Calculated properties

Compound	System	Method	Remark	Result
oxygen vacancy with incorporated chlorine near the interface between amorphous SiO2 and the amorphous InGaZnO4 beneath it	1.2 Å into the amorphous InGaZnO4 from interface 2	HISS	one site in one model; one charge is only metastable; the glass itself may hold the carrier; the same calculation in HSE06 missed its lab check	E(+1/0) − EV, with EV of amorphous InGaZnO4 3.97 eV; E(+1/-1) − EV, with EV of amorphous InGaZnO4 3.86 eV; E(0/-1) − EV, with EV of amorphous InGaZnO4 3.76 eV
N_O near the a-Al2O3/a-InGaZnO4 interface	2.5 Å into the amorphous InGaZnO4 from interface 1	r2SCAN	one site in one model; the glass itself may hold the carrier; includes a wider rearrangement of the stack; its depth differs with its charge; the same calculation in HSE06 missed its lab check	E(+3/+1) − EV, with EV of amorphous InGaZnO4 0.86 eV